Simulation summary

YZr5N6 (C2/m), (010) surface, 9.7 Å film / PET-OMat-S (machine-learned potential) / surface energy γ 2.51 J m-2
ZnNi₂Co (P4/mmm), (110) surface, film 5.3 angstroms in thickness / PBEsol / surface energy γ 2.29 J m-2
SnPb₄S₃Se₂ (Cm), (010) surface, film 8.4 angstroms in thickness / PBEsol / surface energy γ 0.33 J m-2
Sc3Mo4 (I4/mmm), (100) surface, 6.3 Å film / r2SCAN / surface energy γ 2.22 J m-2
AlCr (P4/nmm), (001) surface, film 11.6 angstroms in thickness / HSEsol (remark: doubtful: it includes the strain energy of another functional's geometry) / surface energy γ 1.21 J m-2
Tl2PtCl6 (Fm-3m), (111) surface, 16.8 Å film / r2SCAN / surface energy γ 0.09 J m-2
ordered Cd₀.₈Zn₀.₂Te (I4̄), (100) surface, film 20.2 angstroms in thickness / r2SCAN / surface energy γ 0.52 J m-2
Pd₆La₂P (R3̄m), (0001) surface, film 17.0 angstroms in thickness / MACE-MPA-0 (machine-learned potential) / surface energy γ 1.00 J m-2
PdKH (Cmcm), (100) surface, film 8.2 angstroms in thickness / HISS+SOC (remark: doubtful: it includes the strain energy of another functional's geometry) / surface energy γ 0.32 J m-2
SmCsS₂ (R3̄m), (112̄0) surface, film 4.2 angstroms in thickness / CHGNet 0.3.0 (machine-learned potential) / surface energy γ 0.30 J m-2
VTiC (I4₁md), (110) surface, film 8.5 angstroms in thickness / r2SCAN / surface energy γ 2.21 J m-2
Zn₂AuLa₃ (P4/mmm), (110) surface, film 10.5 angstroms in thickness / rMS-RPBEl (remark: doubtful: it includes the strain energy of another functional's geometry) / surface energy γ 0.76 J m-2
Hf2ZrNi (Pnma), (100) surface, 8.8 Å film / r2SCAN / surface energy γ 1.97 J m-2
Al₆Cu₂AgNi (P3m1), (112̄0) surface, film 6.2 angstroms in thickness / HSE06 (remark: doubtful: it includes the strain energy of another functional's geometry) / surface energy γ 1.15 J m-2
La₂SbTe₃ (P4/nmm), (100) surface, film 6.6 angstroms in thickness / HSE06 (remark: doubtful: it includes the strain energy of another functional's geometry) / surface energy γ 0.84 J m-2
ZnCaP (C2/m), (001) surface, film 12.5 angstroms in thickness / r2SCAN / surface energy γ 0.56 J m-2
Cd₂MgS₃ (Immm), (010) surface, film 10.7 angstroms in thickness / WC (remark: doubtful: it includes the strain energy of another functional's geometry) / surface energy γ 0.42 J m-2
V₃S₄ (C2/m), (010) surface, film 6.4 angstroms in thickness / HSE06 (remark: not the ground state; doubtful: it includes the strain energy of another functional's geometry) / surface energy γ 0.45 J m-2
InNiRhMg (F4̄3m), (110) surface, film 4.4 angstroms in thickness / vdW-DF3-opt1 (remark: doubtful: it includes the strain energy of another functional's geometry) / surface energy γ 1.38 J m-2
ordered CdS₀.₂Se₀.₂Te₀.₆ (R3m), (112̄0) surface, film 6.7 angstroms in thickness / PBEsol / surface energy γ 0.29 J m-2
ZrLu₂O₅ (Cmcm), (001) surface, film 10.7 angstroms in thickness / r2SCAN+D3(BJ) / surface energy γ 1.67 J m-2
AuCu3-type Sn₃U, (111) surface, film 5.2 angstroms in thickness / MACE-MPA-0 (machine-learned potential) (remark: not the ground state) / surface energy γ 0.74 J m-2
Co4PtNi (Pmm2), (110) surface, 4.1 Å film / HSE06 (remark: doubtful: it includes the strain energy of another functional's geometry) / surface energy γ 1.62 J m-2
Al₃IrHf₃Si₂ (P6̄2m), (101̄0) surface, film 11.3 angstroms in thickness / PET-OMat-S (machine-learned potential) / surface energy γ 1.56 J m-2